Simulation summary

[HSE06 on r²SCAN geometries] low-density non-crystalline InGaZnO4 (mass density 4.75 g/cm³), Ga atom (bonded to 4 O; 3.14 Å from the defect) at interstitial H (charge -1; as H on metal; nearest metals In at 1.8 Å, Ga at 2.7 Å, Zn at 2.8 Å, Ga at 3.1 Å and In at 3.3 Å) (remark: such values missed their lab check; a learned potential made the glass; usually not the lowest form at this charge): ⁷¹Ga quadrupolar coupling constant C_Q = -11.2 MHz